Simulation summary

When a two-atom system of uncharged He and As in free space (spin treatment: unrestricted, state: lowest found) is calculated with scalar-relativistic r²SCAN, the net number of unpaired spins at a separation of 1.3 Å is 1, the net number of unpaired spins at a separation of 1.4 Å is 1, the net number of unpaired spins at a separation of 1.5 Å is 1, the net number of unpaired spins at a separation of 1.6 Å is 1, the net number of unpaired spins at a separation of 1.8 Å is 3 and the net number of unpaired spins at a separation of 2 Å is 3.
When an isolated pair of neutral As and Xe atoms (lowest electronic state found, spin-unrestricted) is calculated with scalar-relativistic ωB97M-V (remark: unlike r2SCAN's), the net number of unpaired spins at a separation of 0.5 Å is 3 and the net number of unpaired spins at a separation of 2.6 Å is 1.
We ran scalar-relativistic LDA on a two-atom system of uncharged Ir and Tl in free space (spin treatment: unrestricted, state: lowest found) (remark: unlike r2SCAN's) and found that its net number of unpaired spins at a separation of 1.8 Å is 0.00.
We ran scalar-relativistic PBE0 on a two-atom system of uncharged Ga and Sb in free space (spin treatment: unrestricted, state: lowest found) (remark: unlike r2SCAN's) and found that its net number of unpaired spins at a separation of 0.4 Å is 2.
When a two-atom system of uncharged Sc and Y in free space (spin treatment: unrestricted, state: lowest found) is calculated with scalar-relativistic Hartree-Fock (remark: unlike r2SCAN's), the net number of unpaired spins at a separation of 0.25 Å is 4, the net number of unpaired spins at a separation of 0.7 Å is 2, the net number of unpaired spins at a separation of 1.8 Å is 4, the net number of unpaired spins at a separation of 2.2 Å is 0.00 and the net number of unpaired spins at a separation of 2.4 Å is 2.
When a two-atom system of uncharged Fe and Zr in free space (spin treatment: unrestricted, state: lowest found) is calculated with scalar-relativistic r²SCAN, the net number of unpaired spins at a separation of 1.6 Å is 0.00.
We ran scalar-relativistic ωB97M-V on a two-atom system of uncharged Mg and In in free space (spin treatment: unrestricted, state: lowest found) (remark: unlike r2SCAN's) and found that its net number of unpaired spins at a separation of 1.8 Å is 1.
We ran scalar-relativistic CCSD(T) on a two-atom system of uncharged Ru and Ba in free space (spin treatment: unrestricted, state: lowest found) (remark: unlike r2SCAN's) and found that its net number of unpaired spins at a separation of 0.7 Å is 2 and its net number of unpaired spins at a separation of 2.2 Å is 0.00.
When an isolated pair of neutral Cu and Ta atoms (lowest electronic state found, spin-unrestricted) is calculated with scalar-relativistic r²SCAN, the net number of unpaired spins at a separation of 0.8 Å is 4, the net number of unpaired spins at a separation of 0.9 Å is 4, the net number of unpaired spins at a separation of 1 Å is 4, the net number of unpaired spins at a separation of 1.1 Å is 4, the net number of unpaired spins at a separation of 1.2 Å is 4 and the net number of unpaired spins at a separation of 1.3 Å is 4.
We ran scalar-relativistic Hartree-Fock on a two-atom system of uncharged N and Zn in free space (spin treatment: unrestricted, state: lowest found) (remark: unlike r2SCAN's) and found that its net number of unpaired spins at a separation of 1.5 Å is 3 and its net number of unpaired spins at a separation of 1.6 Å is 3.
We ran scalar-relativistic r²SCAN on a two-atom system of uncharged H and I in free space (spin treatment: unrestricted, state: lowest found) and found that its net number of unpaired spins at a separation of 0.05 Å is 0.00, its net number of unpaired spins at a separation of 0.07 Å is 0.00, its net number of unpaired spins at a separation of 0.1 Å is 0.00, its net number of unpaired spins at a separation of 0.125 Å is 0.00, its net number of unpaired spins at a separation of 0.15 Å is 0.00 and its net number of unpaired spins at a separation of 0.2 Å is 0.00.
We ran scalar-relativistic r²SCAN on a two-atom system of uncharged Si and Xe in free space (spin treatment: unrestricted, state: lowest found) and found that its net number of unpaired spins at a separation of 0.6 Å is 2, its net number of unpaired spins at a separation of 0.7 Å is 2, its net number of unpaired spins at a separation of 0.8 Å is 2, its net number of unpaired spins at a separation of 0.9 Å is 2, its net number of unpaired spins at a separation of 1 Å is 2 and its net number of unpaired spins at a separation of 1.1 Å is 2.